Simulation summary

According to PET-MAD-S 1.6+D3(BJ) (machine-learned potential), PtZr2S6 (P-31m) (ε_biax = -1% in the (0001) plane) has an energy relative to the unstrained cell of 1.650 meV/atom and a mean in-plane stress, positive in tension of -1.230 GPa. At the PBEsol+DMFT level, FeCaOTe (P21/m) (ε_biax = +1% in the (001) plane) shows a calculated band gap of 1.65 eV. According to rev-vdW-DF2, CrPTe3 (C2/m) has a net magnetic moment of 0.55 μB per atom. At the PBEsol level, Ba7Y3C2 (Cmmm) shows a volume of 38.3 Å³ per atom. According to LDA, AlGaFe (I4mm) has a formation energy of -0.34 eV per atom. At the MACE-MPA-0 (machine-learned potential) level, InGeSb (P63mc) shows a volume of 27.2 Å³ per atom. According to r2SCAN+D3(BJ), AsOFCl2 (P21/c) has a mean electron effective mass of 0.89 electron masses. At the PET-OMAD-S (machine-learned potential) level, AgAuZr2 (Pmma) shows a shear modulus (Hill average) of 51.39 GPa, a Young's modulus (Hill average) of 135.1 GPa, a Poisson's ratio (Hill average) of 0.315, a longitudinal speed of sound in a polycrystal of 4.260 km/s, a transverse speed of sound in a polycrystal of 2.215 km/s and an elastic Debye temperature of 275.1 K.